Ta2Se3 (P21/m), r2SCAN-relaxed structure, b < a < c | HSE06 | product ρλ of resistivity and mean free path (constant mean free path, from the conductivity's mean over directions) 42.2 ×10⁻¹⁶ Ω m²
TaCoB2 (Pnma), r2SCAN-relaxed structure, b < a < c | PBEsol | product ρλ of resistivity and mean free path (constant mean free path, along a) 30.5 ×10⁻¹⁶ Ω m² | product ρλ of resistivity and mean free path (constant mean free path, along b) 25.4 ×10⁻¹⁶ Ω m² | product ρλ of resistivity and mean free path (constant mean free path, along c) 25.8 ×10⁻¹⁶ Ω m² | product ρλ of resistivity and mean free path (constant mean free path, from the conductivity's mean over directions) 27.1 ×10⁻¹⁶ Ω m²